Simulation summary

Calculations on monoclinic Mg3AsClI2 (space group Pm, No. 6) with TM yield a V/N of 31.8 Å³ per atom.
With MACE-MPA-0 (machine-learned potential), we obtain for cubic MgCa3O4 (space group P-43m, No. 215) a V/N of 16.6 Å³ per atom.
With DFT-PBEsol, we obtain for monoclinic SnPbC3Si3 (space group Pm, No. 6) a V/N of 15.4 Å³ per atom.
With DFT-r2SCAN, we obtain for tetragonal Mo2Si (space group P4/nmm, No. 129) a V/N of 14.9 Å³ per atom.